Calculated properties

- a-Al$_{2}$O$_{3}$ (7.2 OH/nm²), (dimethylamino)dimethyl(3,3,3-trifluoropropyl)silane adsorbed, 1.11 nm² periodic slab model: transition-state theory on ωB97M-V//r2SCAN+rVV10 (remark: not checked against measurements; one patch of a glass that a learned potential made; the slab has a lower form) activation energy for molecular desorption from the Arrhenius equation at 250 °C 1.43 eV, log10 k$_{des}$ (k$_{des}$ in s⁻¹) for desorption of the intact molecule at 150 °C 3.9, log10 k$_{des}$ (k$_{des}$ in s⁻¹) for desorption of the intact molecule at 250 °C 7.2, log10 k$_{des}$ (k$_{des}$ in s⁻¹) for desorption of the intact molecule at 350 °C 9.4, log10 k$_{des}$ (k$_{des}$ in s⁻¹) for desorption of the intact molecule at 450 °C 11.0
- Ti_2 cluster adsorbed on Mo(110), minimum-energy configuration found, non-reacted with the surface: PBEsol (remark: the same calculation in r2SCAN+rVV10 missed its lab check) energy gain per atom on clustering of isolated adatoms (positive if clustering is favourable) 0.20 eV, adatom detachment energy (one atom, final state an isolated adatom) 0.39 eV, energy per metal atom referenced to the bulk phase of the metal -0.02 eV, binding energy per atom relative to free atoms (positive = bound) 5.84 eV